First-principles data

r2SCAN predicts that rhombohedral mercury zinc sulfide HgZnS₂(112̄0) surface [R3m, rhombohedral] has an ionization potential of 5.9 eV.

r²SCAN+U predicts that monoclinic lithium cobalt chromium oxide LiCoCrO₄ [C2/c, monoclinic] has a mean atomic volume of 9 A^3/atom.

r²SCAN+U with independent particles and HSE06's gap predicts that wolframite-type magnesium tungsten oxide [P2/c, monoclinic] (gap: HSE06, wavelength: 589, thickness: 500) has a difference in optical absorption threshold between polarizations of 0.20 eV, an absorption coefficient at 589 nm of 0.00 per μm, a photovoltaic efficiency limit for an absorber thickness of 500 nm of 0.0 %, a high-frequency dielectric constant ε∞ in the independent-particle approximation of 4.36 and an Abbe number Vd of 28.3.

r2SCAN gives hexagonal zirconium cobalt phosphide Zr₅Co₁₉P₁₂ [P6̄2m, hexagonal] a shear modulus of 122 GPa and an elastic modulus (E) of 309 GPa.

diffusion Monte Carlo on cohesion (with LDA's fixed nodes, against r²SCAN) gives hexagonal strontium beryllium oxide SrBe₃O₄ [P6̄2c, hexagonal] a diffusion Monte Carlo correction to the cohesive energy of -0.13 eV per atom.

r2SCAN gives tetragonal calcium silver tin sulfide CaAg₂SnS₄(001) surface [P4̄2m, tetragonal] an ionization potential of 5.7 eV.

r2SCAN gives orthorhombic Ba2 N1 Nb1 O3 [Pnma, orthorhombic] a theoretical density of 5.44 g cm⁻³, an energy relative to the most stable decomposition products of 81 meV atom⁻¹ and an E_coh per atom of 5.98 eV per atom.

r2SCAN predicts that Ni2MnGa [I4/mmm] has a shear modulus of 69 GPa and an elastic modulus (E) of 183 GPa.

r2SCAN predicts that the (011) surface of MgMo2O5 [Cmcm] has a surface energy γ of 0.9 J m⁻².

G0W0 from HSE06 gives monoclinic CaWO₄ (calcium tungsten oxide) [P2/c, monoclinic] a minimum direct G0W0 band gap (HSE06 starting point) of 6.15 eV and a minimum direct gap minus fundamental gap (G0W0 on HSE06) of 0.14 eV.

r2SCAN gives trigonal Ba1 Ca2 O8 Si2 Sr1 [P3̄, trigonal] a bulk modulus of 70 GPa.

HSE06 gives tetragonal cesium silver manganese chloride Cs₂AgMnCl₆ [I4/mmm, tetragonal] a calculated minimum vertical gap between the valence and conduction bands of 1.41 eV, a theoretical density of 3.64 g cm⁻³ and an energy relative to the most stable decomposition products of 0 meV atom⁻¹.

r2SCAN gives fluorite-type scandium(II) hydride(331) surface a surface energy γ of 1.2 J m⁻².

r2SCAN predicts that Ti3GeO8 [Cmmm] has an enthalpy of formation of -2.9 eV per atom.

HSE06 gives CsSc5Se8 [C2/m] a calculated minimum vertical gap between the valence and conduction bands of 2.11 eV and a calculated band-gap energy (incl. SOC) of 1.82 eV.

r2SCAN predicts that tetragonal intermetallic Zr₆PdZn [I4/mmm, tetragonal] has an enthalpy of formation of -0.2 eV per atom.